Within transition-state theory on r2SCAN+rVV10, the reaction C4H9* + H2O → C4H10 + OH* at a full inhibitor layer of butanethiol (bound by BuSH → C4H9* + S* + ½ H2; 2.7 per nm²) on W (110), bare (1.48 nm² cell, gas at 10 Pa) (remark: this method missed its lab check on layers' densities and losses) is found to have a log10 of the reverse rate constant in s⁻¹ (250 °C) of -1.5, a Arrhenius activation energy of desorption of the gaseous product (250 °C) of 0.44 eV, a log10 of the prefactor of desorption of the gaseous product in s⁻¹ (250 °C) of 16.1, a log10 of the rate constant of desorption of the gaseous product in s⁻¹ (250 °C) of 11.8 and a log10 of the reaction probability per collision (250 °C) of -7.9.

Within r2SCAN-D4//ωB97X-D3(BJ), gaseous SiMe2(OiPr) (name: isopropoxodimethylsilicon) (remark: not checked against measurements) is found to have a vertical ionization energy of 7.09 eV, an adiabatic ionization energy of 5.91 eV, a vertical electron affinity of 0.20 eV, an adiabatic electron affinity of 0.82 eV and an anion vertical detachment energy of 1.44 eV.